Relaxed structures from a DFT study of Au on W's site at the ⟨100⟩ edge dislocation in W (Im-3m)

They can include metastable forms and reference structures, such as a clean host or a free molecule. Learned potentials proposed many of the starting structures, and made any amorphous part.

The defect in the dipole's cell (AuW587), relaxed in PBEsol with the first 376 atoms held:
588
Lattice="33.445 0 0 0.0809 31.2054 2.2307 0 0 8.9226" pbc="T T T"
W 2.45 0.112 2.232
W 5.795 0.27 2.232
W 12.425 0.322 2.232
W 9.115 0.389 2.233
W 0.664 2.185 2.232
W 3.999 2.333 2.232
W 14.274 2.309 2.232
W 7.396 2.539 2.232
W 10.779 2.627 2.232
W 19.402 4.161 2.232
W 29.096 4.163 2.231
W 16.137 4.323 2.232
W 32.348 4.284 2.231
W 2.171 4.414 2.232
W 12.809 4.541 2.233
W 5.481 4.56 2.232
W 8.957 4.834 2.232
W 21.084 6.326 2.231
W 24.266 6.288 2.231
W 27.449 6.329 2.231
W 17.896 6.437 2.232
W 30.641 6.422 2.231
W 0.392 6.541 2.232
W 14.69 6.59 2.232
W 3.595 6.667 2.232
W 11.393 6.681 2.233
W 6.807 6.814 2.232
W 22.718 8.534 2.231
W 25.854 8.534 2.232
W 19.59 8.608 2.232
W 28.993 8.598 2.231
W 16.487 8.743 2.232
W 32.126 8.707 2.232
W 1.792 8.837 2.232
W 13.454 8.913 2.232
W 4.85 8.987 2.232
W 7.802 9.185 2.233
W 10.563 9.183 2.232
W 21.205 10.814 2.231
W 24.3 10.77 2.231
W 27.401 10.803 2.231
W 18.135 10.932 2.232
W 30.495 10.9 2.231
W 0.12 11.032 2.232
W 15.109 11.109 2.232
W 3.159 11.185 2.232
W 12.132 11.34 2.232
W 6.156 11.366 2.233
W 9.147 11.52 2.232
W 22.769 13.034 2.231
W 25.846 13.027 2.231
W 19.71 13.134 2.232
W 28.918 13.105 2.231
W 31.969 13.237 2.232
W 16.683 13.304 2.232
W 1.557 13.392 2.232
W 13.679 13.516 2.232
W 4.576 13.559 2.232
W 7.603 13.698 2.233
W 10.657 13.694 2.232
W 30.408 15.446 2.232
W 18.22 15.505 2.232
W 33.437 15.603 2.232
W 15.21 15.702 2.232
W 3.022 15.76 2.233
W 6.063 15.893 2.233
W 9.124 15.944 2.233
W 12.184 15.875 2.233
W 1.46 17.969 2.232
W 4.512 18.101 2.233
W 13.72 18.072 2.232
W 7.584 18.179 2.233
W 10.661 18.172 2.233
W 2.935 20.306 2.233
W 6.028 20.403 2.233
W 9.13 20.437 2.233
W 12.224 20.392 2.233
W 4.436 22.608 2.233
W 7.576 22.673 2.232
W 10.712 22.672 2.233
W 2.789 24.784 2.233
W 5.981 24.877 2.233
W 9.164 24.918 2.233
W 12.345 24.88 2.233
W 4.334 27.044 2.233
W 7.571 27.131 2.233
W 10.794 27.138 2.233
W 2.628 29.161 2.232
W 5.926 29.295 2.233
W 12.462 29.318 2.232
W 9.198 29.371 2.233
W 0.782 0.036 4.463
W 4.119 0.189 4.463
W 14.101 0.205 4.463
W 7.46 0.346 4.463
W 10.766 0.388 4.463
W 32.454 2.115 4.462
W 15.971 2.182 4.463
W 2.324 2.257 4.463
W 5.684 2.424 4.463
W 12.457 2.529 4.462
W 9.075 2.605 4.463
W 21.022 4.102 4.462
W 27.475 4.113 4.462
W 17.77 4.238 4.462
W 30.719 4.221 4.462
W 0.532 4.348 4.462
W 14.488 4.428 4.463
W 3.808 4.481 4.462
W 7.179 4.674 4.463
W 10.594 4.912 4.462
W 22.674 6.297 4.462
W 25.855 6.3 4.462
W 19.489 6.374 4.462
W 29.042 6.37 4.462
W 16.29 6.512 4.463
W 32.237 6.48 4.462
W 1.988 6.603 4.462
W 5.187 6.731 4.463
W 13.061 6.655 4.463
W 8.479 6.904 4.462
W 24.284 8.525 4.462
W 21.151 8.563 4.462
W 27.423 8.559 4.462
W 30.56 8.65 4.462
W 18.032 8.67 4.462
W 0.24 8.77 4.463
W 14.951 8.826 4.463
W 3.329 8.908 4.463
W 11.968 9.009 4.462
W 6.335 9.067 4.464
W 9.197 9.36 4.463
W 22.75 10.782 4.462
W 25.85 10.777 4.462
W 28.95 10.845 4.462
W 19.666 10.865 4.462
W 16.614 11.014 4.463
W 32.033 10.962 4.462
W 1.644 11.107 4.463
W 13.614 11.212 4.463
W 4.661 11.273 4.463
W 7.637 11.475 4.463
W 10.658 11.481 4.463
W 24.307 13.019 4.462
W 21.236 13.073 4.462
W 27.384 13.057 4.462
W 18.192 13.211 4.462
W 30.446 13.166 4.462
W 0.043 13.313 4.463
W 15.179 13.408 4.463
W 3.068 13.475 4.463
W 6.085 13.639 4.463
W 12.176 13.619 4.463
W 9.13 13.722 4.463
W 31.923 15.524 4.463
W 16.715 15.603 4.463
W 1.507 15.683 4.463
W 4.54 15.831 4.463
W 13.7 15.797 4.463
W 7.59 15.933 4.464
W 10.656 15.926 4.463
W 33.387 17.894 4.463
W 2.984 18.04 4.463
W 15.238 17.995 4.463
W 12.194 18.133 4.463
W 6.046 18.15 4.464
W 9.123 18.187 4.464
W 1.396 20.244 4.463
W 13.764 20.341 4.463
W 4.48 20.361 4.463
W 7.579 20.429 4.463
W 10.68 20.424 4.464
W 2.869 22.557 4.463
W 6.007 22.647 4.463
W 12.279 22.643 4.463
W 9.146 22.681 4.463
W 4.387 24.836 4.464
W 7.574 24.906 4.463
W 10.756 24.91 4.463
W 2.711 26.986 4.463
W 5.955 27.093 4.463
W 9.185 27.148 4.463
W 12.408 27.104 4.463
W 0.975 29.091 4.463
W 4.28 29.231 4.463
W 14.113 29.237 4.463
W 7.566 29.345 4.463
W 10.829 29.363 4.463
W 2.45 0.112 6.693
W 5.795 0.27 6.694
W 12.425 0.322 6.694
W 9.115 0.389 6.694
W 0.664 2.185 6.693
W 3.999 2.333 6.693
W 14.274 2.309 6.694
W 7.396 2.539 6.694
W 10.779 2.627 6.694
W 19.402 4.161 6.693
W 29.096 4.163 6.693
W 16.137 4.323 6.693
W 32.348 4.284 6.693
W 2.171 4.414 6.693
W 12.809 4.541 6.694
W 5.481 4.56 6.694
W 8.957 4.834 6.694
W 21.084 6.326 6.693
W 24.266 6.288 6.693
W 27.449 6.329 6.693
W 17.896 6.437 6.693
W 30.641 6.422 6.693
W 0.392 6.541 6.693
W 14.69 6.59 6.693
W 3.595 6.667 6.693
W 11.393 6.681 6.694
W 6.807 6.814 6.693
W 22.718 8.534 6.693
W 25.854 8.534 6.693
W 19.59 8.608 6.693
W 28.993 8.598 6.693
W 16.487 8.743 6.693
W 32.126 8.707 6.693
W 1.792 8.837 6.693
W 13.454 8.913 6.693
W 4.85 8.987 6.694
W 7.802 9.185 6.694
W 10.563 9.183 6.694
W 21.205 10.814 6.693
W 24.3 10.77 6.692
W 27.401 10.803 6.693
W 18.135 10.932 6.693
W 30.495 10.9 6.693
W 0.12 11.032 6.693
W 15.109 11.109 6.693
W 3.159 11.185 6.693
W 12.132 11.34 6.693
W 6.156 11.366 6.694
W 9.147 11.52 6.694
W 22.769 13.034 6.693
W 25.846 13.027 6.693
W 19.71 13.134 6.693
W 28.918 13.105 6.693
W 31.969 13.237 6.693
W 16.683 13.304 6.693
W 1.557 13.392 6.693
W 13.679 13.516 6.694
W 4.576 13.559 6.694
W 7.603 13.698 6.694
W 10.657 13.694 6.694
W 30.408 15.446 6.693
W 18.22 15.505 6.693
W 33.437 15.603 6.694
W 15.21 15.702 6.693
W 3.022 15.76 6.694
W 6.063 15.893 6.694
W 9.124 15.944 6.694
W 12.184 15.875 6.694
W 1.46 17.969 6.694
W 4.512 18.101 6.694
W 13.72 18.072 6.694
W 7.584 18.179 6.694
W 10.661 18.172 6.694
W 2.935 20.306 6.694
W 6.028 20.403 6.694
W 9.13 20.437 6.694
W 12.224 20.392 6.694
W 4.436 22.608 6.694
W 7.576 22.673 6.694
W 10.712 22.672 6.694
W 2.789 24.784 6.694
W 5.981 24.877 6.694
W 9.164 24.918 6.694
W 12.345 24.88 6.694
W 4.334 27.044 6.694
W 7.571 27.131 6.694
W 10.794 27.138 6.694
W 2.628 29.161 6.694
W 5.926 29.295 6.694
W 12.462 29.318 6.694
W 9.198 29.371 6.694
W 0.782 0.036 8.924
W 4.119 0.189 8.924
W 14.101 0.205 8.925
W 7.46 0.346 8.925
W 10.766 0.388 8.925
W 32.454 2.115 8.924
W 15.971 2.182 8.924
W 2.324 2.257 8.924
W 5.684 2.424 8.925
W 12.457 2.529 8.924
W 9.075 2.605 8.925
W 21.022 4.102 8.924
W 27.475 4.113 8.924
W 17.77 4.238 8.924
W 30.719 4.221 8.924
W 0.532 4.348 8.924
W 14.488 4.428 8.925
W 3.808 4.481 8.924
W 7.179 4.674 8.924
W 10.594 4.912 8.924
W 22.674 6.297 8.924
W 25.855 6.3 8.924
W 19.489 6.374 8.924
W 29.042 6.37 8.923
W 16.29 6.512 8.924
W 32.237 6.48 8.924
W 1.988 6.603 8.924
W 5.187 6.731 8.925
W 13.061 6.655 8.925
W 8.479 6.904 8.924
W 24.284 8.525 8.924
W 21.151 8.563 8.924
W 27.423 8.559 8.924
W 30.56 8.65 8.924
W 18.032 8.67 8.924
W 0.24 8.77 8.924
W 14.951 8.826 8.924
W 3.329 8.908 8.924
W 11.968 9.009 8.924
W 6.335 9.067 8.925
W 9.196 9.36 8.925
W 22.75 10.782 8.924
W 25.85 10.777 8.924
W 28.95 10.845 8.924
W 19.666 10.865 8.924
W 16.614 11.014 8.925
W 32.033 10.962 8.924
W 1.644 11.107 8.925
W 13.614 11.212 8.924
W 4.661 11.273 8.925
W 7.637 11.475 8.925
W 10.658 11.481 8.925
W 24.307 13.019 8.924
W 21.236 13.073 8.924
W 27.384 13.057 8.924
W 18.192 13.211 8.924
W 30.446 13.166 8.924
W 0.043 13.313 8.925
W 15.179 13.408 8.924
W 3.068 13.475 8.924
W 6.085 13.639 8.925
W 12.176 13.619 8.925
W 9.13 13.722 8.925
W 31.923 15.524 8.924
W 16.715 15.603 8.924
W 1.507 15.683 8.924
W 4.54 15.831 8.924
W 13.7 15.797 8.924
W 7.59 15.933 8.924
W 10.656 15.926 8.924
W 33.387 17.894 8.923
W 2.984 18.04 8.924
W 15.238 17.995 8.924
W 12.194 18.133 8.924
W 6.046 18.15 8.924
W 9.123 18.187 8.924
W 1.396 20.244 8.924
W 13.764 20.341 8.924
W 4.48 20.361 8.924
W 7.579 20.429 8.924
W 10.68 20.424 8.924
W 2.869 22.557 8.924
W 6.007 22.647 8.924
W 12.279 22.643 8.924
W 9.146 22.681 8.924
W 4.387 24.836 8.924
W 7.574 24.906 8.924
W 10.756 24.91 8.924
W 2.711 26.986 8.924
W 5.955 27.093 8.924
W 9.185 27.148 8.924
W 12.408 27.104 8.924
W 0.975 29.091 8.924
W 4.28 29.231 8.924
W 14.113 29.237 8.924
W 7.566 29.345 8.924
W 10.829 29.363 8.924
W 15.819 0.064 2.232
W 24.235 1.839 2.231
W 20.967 1.902 2.231
W 27.503 1.905 2.231
W 30.798 2.041 2.232
W 17.652 2.073 2.232
W 22.639 4.071 2.232
W 25.861 4.074 2.231
W 21.248 15.333 2.231
W 24.306 15.263 2.231
W 27.367 15.313 2.23
W 22.777 17.517 2.228
W 25.829 17.509 2.23
W 28.856 17.644 2.23
W 19.754 17.689 2.23
W 31.874 17.813 2.232
W 16.748 17.902 2.232
W 24.293 19.693 2.225
W 27.283 19.83 2.234
W 21.304 19.855 2.229
W 30.276 20.017 2.231
W 18.323 20.093 2.232
W 33.311 20.175 2.232
W 15.295 20.274 2.232
W 22.884 21.992 2.224
W 25.664 21.995 2.25
W 28.592 22.217 2.232
W 19.984 22.28 2.234
W 31.641 22.369 2.233
W 1.304 22.5 2.233
W 16.945 22.461 2.232
W 13.841 22.599 2.232
W 26.597 24.402 2.207
W 22.019 24.457 2.232
W 29.837 24.536 2.234
W 18.743 24.611 2.234
W 33.036 24.667 2.234
W 15.538 24.77 2.232
W 24.312 26.361 2.203
W 20.647 26.65 2.244
W 27.944 26.625 2.231
W 31.255 26.791 2.233
W 1.081 26.923 2.232
W 17.306 26.882 2.233
W 14.031 27.046 2.232
W 22.619 28.628 2.242
W 25.992 28.635 2.223
W 19.17 28.903 2.234
W 29.417 28.862 2.232
W 32.759 29.021 2.231
W 15.777 29.136 2.232
W 24.309 30.818 2.232
W 20.992 30.918 2.236
W 27.621 30.918 2.231
W 17.605 31.146 2.233
W 30.972 31.09 2.232
W 22.604 1.853 4.463
W 25.865 1.855 4.463
W 19.314 1.979 4.46
W 29.145 1.969 4.462
W 24.249 4.061 4.462
W 22.774 15.281 4.462
W 25.84 15.272 4.462
W 19.73 15.409 4.462
W 28.89 15.372 4.462
W 24.303 17.485 4.462
W 21.257 17.583 4.462
W 27.348 17.562 4.462
W 30.364 17.728 4.462
W 18.252 17.797 4.462
W 22.783 19.718 4.462
W 25.798 19.723 4.462
W 28.775 19.927 4.462
W 19.821 19.985 4.462
W 31.788 20.1 4.462
W 16.817 20.191 4.462
W 24.238 21.856 4.462
W 27.095 22.125 4.462
W 21.471 22.166 4.463
W 30.098 22.298 4.462
W 18.481 22.373 4.463
W 33.189 22.437 4.463
W 15.399 22.537 4.463
W 24.916 24.326 4.464
W 20.371 24.518 4.462
W 28.2 24.468 4.462
W 31.432 24.604 4.463
W 1.189 24.728 4.463
W 17.144 24.694 4.463
W 13.942 24.834 4.463
W 22.681 26.382 4.463
W 26.207 26.535 4.462
W 29.602 26.716 4.462
W 18.972 26.774 4.462
W 32.893 26.859 4.463
W 15.666 26.968 4.463
W 24.32 28.589 4.462
W 20.938 28.724 4.463
W 27.726 28.766 4.462
W 31.096 28.945 4.462
W 17.466 29.024 4.462
W 22.657 30.844 4.462
W 25.962 30.848 4.462
W 19.316 31.019 4.462
W 29.299 31.007 4.462
W 32.642 31.168 4.462
W 15.819 0.063 6.694
W 24.236 1.838 6.692
W 20.967 1.904 6.693
W 27.502 1.905 6.693
W 30.796 2.04 6.693
W 17.652 2.074 6.693
W 22.639 4.072 6.693
W 25.861 4.074 6.693
W 21.248 15.333 6.693
W 24.306 15.263 6.693
W 27.367 15.313 6.694
W 22.777 17.517 6.696
W 25.829 17.508 6.694
W 28.856 17.643 6.695
W 19.753 17.689 6.694
W 31.874 17.814 6.692
W 16.748 17.902 6.693
W 24.294 19.693 6.699
W 27.284 19.831 6.69
W 21.304 19.855 6.696
W 30.276 20.017 6.693
W 18.323 20.093 6.693
W 33.311 20.175 6.693
W 15.295 20.274 6.693
W 22.883 21.99 6.701
W 25.664 21.996 6.674
W 28.592 22.217 6.692
W 19.984 22.28 6.691
W 31.641 22.369 6.693
W 1.304 22.5 6.693
W 16.945 22.461 6.693
W 13.84 22.599 6.694
W 26.597 24.402 6.718
W 22.021 24.456 6.693
W 29.837 24.537 6.691
W 18.743 24.611 6.691
W 33.036 24.667 6.692
W 15.538 24.77 6.693
W 24.312 26.361 6.722
W 20.647 26.65 6.681
W 27.945 26.625 6.693
W 31.255 26.791 6.692
W 1.081 26.924 6.693
W 17.306 26.882 6.692
W 14.031 27.045 6.694
W 22.619 28.628 6.683
W 25.992 28.635 6.701
W 19.17 28.903 6.69
W 29.417 28.862 6.693
W 32.76 29.021 6.694
W 15.777 29.137 6.693
W 24.31 30.818 6.692
W 20.993 30.918 6.688
W 27.621 30.919 6.693
W 17.605 31.146 6.692
W 30.972 31.09 6.693
W 22.604 1.853 8.923
W 25.865 1.855 8.923
W 19.313 1.979 8.925
W 29.145 1.969 8.924
W 24.249 4.061 8.923
W 22.774 15.283 8.924
W 25.84 15.275 8.923
W 19.732 15.411 8.924
W 28.89 15.373 8.923
W 24.302 17.491 8.923
W 21.261 17.594 8.923
W 27.346 17.569 8.923
W 30.364 17.73 8.924
W 18.252 17.798 8.924
W 25.789 19.749 8.923
W 22.8 19.762 8.924
W 28.773 19.932 8.923
W 19.821 19.986 8.924
W 31.788 20.099 8.924
W 16.816 20.191 8.924
W 24.296 21.983 8.923
W 27.114 22.128 8.923
W 21.473 22.168 8.924
W 30.112 22.292 8.924
W 18.479 22.373 8.924
W 33.193 22.437 8.924
W 15.398 22.537 8.924
W 20.345 24.509 8.924
W 28.266 24.458 8.924
Au 24.303 24.61 8.923
W 31.441 24.601 8.924
W 1.193 24.727 8.924
W 17.144 24.695 8.924
W 13.941 24.834 8.924
W 22.352 26.506 8.925
W 26.284 26.479 8.923
W 29.618 26.72 8.924
W 18.974 26.778 8.924
W 32.895 26.858 8.924
W 15.667 26.969 8.924
W 24.3 28.581 8.924
W 20.884 28.774 8.923
W 27.723 28.759 8.923
W 31.096 28.948 8.924
W 17.467 29.026 8.924
W 22.657 30.842 8.923
W 25.959 30.843 8.923
W 19.305 31.031 8.924
W 29.296 31.006 8.924
W 32.641 31.168 8.924
